crystal; case; theory; remark; result
α-cristobalite SiO2(101) slab terminated by 4.9 single Si–OH groups per nm² of surface; etch step (*NH)SiF3 + HF(g) + H2O(g) → *NH2 + H2O(g) + SiF4(g) (HF breaking the last Si-N back bond, with H2O as the proton's relay), 1.63 nm² slab model; RPBE//r²SCAN+rVV10; not checked against measurements; "co-adsorption energy of the two reactant molecules (negative if bound) -0.77 eV; E(separated products) − E(separated reactants) -0.86 eV; reaction energy from separated reactants to adsorbed products -0.79 eV; product desorption energy (total for both gas molecules) -0.08 eV"
Si3N4 (amorphous, surface F: 4.3 nm⁻², surface NH: 4.3 nm⁻²); "etch step (*N)SiF3 + HF(g) + NH3(g) → *NH + NH3(g) + SiF4(g) (HF breaking the last Si-N back bond, with NH3 as the proton's relay; once the site has reacted with 2 HF), at the silicon atom originally bound to fluorine at 1.57, 1.58 and 1.58 Å and to nitrogen at 1.67 Å, with the 1.67 Å bond being cleaved, 1.16 nm² slab model"; rev-vdW-DF2//r²SCAN+rVV10; "not checked against measurements; one patch of a glass that a learned potential made; one site of one small amorphous model; the surface is metastable, as it has a lower form"; co-adsorption energy of the two reactant molecules (negative if bound) -1.31 eV
Si0.5Ge0.5(100)-(2×1), with one H on each dimer atom; "etch step (*Ge)(*Si)SiF2 + HF(g) + H2O(g) → (*Si)SiF3 + *GeH + H2O(g) (HF breaking the Si-Ge back bond, with H2O as the proton's relay; once the site has reacted with 1 HF), one Si at the site starts with bonds of 1.60 and 1.60 Å to F, 2.35 Å to another Si and 2.38 Å to Ge, simulation cell of 1.22 nm²"; RPBE//r²SCAN+rVV10; "not checked against measurements; one random arrangement of the alloy"; "co-adsorption energy of both molecules before reaction (negative if bound) -0.22 eV; E_rxn, isolated reactants to isolated products -0.52 eV; reaction energy from the separated reactants to the adsorbed products, before desorption -0.21 eV; E_des of the gaseous product -0.31 eV"
4H-SiC(0001) with a single hydrogen atom chemisorbed on each first-layer Si atom; etch step (*C)3SiH + HF(g) + HF(g) → (*C)3SiF + HF(g) + H2(g) (HF replacing H, with a second HF as the proton's relay), 0.98 nm² slab model; HSE06-D3(BJ)//r²SCAN+rVV10 with a ωB97M-V cluster correction; "not checked against measurements; on the hexagonally stacked one of this polytype's two terraces"; "co-adsorption energy of the two reactant molecules (negative if bound) -0.41 eV; E(separated products) − E(separated reactants) -1.29 eV; reaction energy from separated reactants to adsorbed products -1.57 eV; product desorption energy (total for both gas molecules) 0.28 eV"
H-terminated Ge(110) (one H per surface Ge atom); etch step (*Ge)(*GeH)2GeH + HF(g) + H2O(g) → (*Ge)(*GeH)GeHF + *GeH2 + H2O(g) (HF breaking the Ge-Ge chain bond, with H2O as the proton's relay), 1.36 nm² slab model; rev-vdW-DF2//r²SCAN+rVV10; not checked against measurements; "co-adsorption energy of the two reactant molecules (negative if bound) -0.65 eV; E(separated products) − E(separated reactants) 0.60 eV; reaction energy from separated reactants to adsorbed products 0.33 eV; desorption energy of the gas-phase product 0.26 eV"
dimer-reconstructed Si(100)-(2×1) surface with each dimer atom capped by one H; "etch step (*Si)2Si(OH)2 + H2O(g) + H2O(g) → (*Si)Si(OH)3 + *SiH + H2O(g) (H2O breaking the Si-Si back bond, with a second H2O as the proton's relay; once the site has reacted with 1 H2O), A = 1.18 nm² per surface cell"; rev-vdW-DF2//r²SCAN+rVV10; not checked against measurements; "co-adsorption energy of both molecules before reaction (negative if bound) -1.00 eV; E_rxn, isolated reactants to isolated products -0.77 eV; reaction energy from the separated reactants to the adsorbed products, before desorption -0.98 eV; E_des of the gaseous product 0.22 eV"
chlorinated α-Al2O3(0001), with 5.1 terminal Cl and 5.1 bridging OH per nm²; etch step *AlCl + *O + HF(g) + H2O(g) → *AlCl-F + *O-H + H2O(g) (HF splitting its H-F bond over AlCl and O, with H2O as the proton's relay), 1.37 nm² cell; rev-vdW-DF2//r²SCAN+rVV10; not checked against measurements; "co-adsorption energy of the two reactant molecules (negative if bound) -1.24 eV; E(separated products) − E(separated reactants) -0.54 eV; reaction energy from separated reactants to adsorbed products -1.53 eV; desorption energy of the gas-phase product 0.99 eV"
AlN(0001) surface with three quarters of its outermost Al atoms capped by OH and the remainder by H2O; etch step *Al + *OH + HF(g) + HF(g) → *Al-F + HF(g) + H2O(g) (HF turning OH into H2O, with a second HF as the proton's relay), 1.00 nm² slab model; r²SCAN+rVV10; "not checked against measurements; other bonds change too; the polar slab has an unscreened field; the surface is metastable, as it has a lower form"; "co-adsorption energy of the two reactant molecules (negative if bound) -1.73 eV; E(separated products) − E(separated reactants) -0.41 eV; reaction energy from separated reactants to adsorbed products -1.78 eV; product desorption energy (total for both gas molecules) 1.37 eV"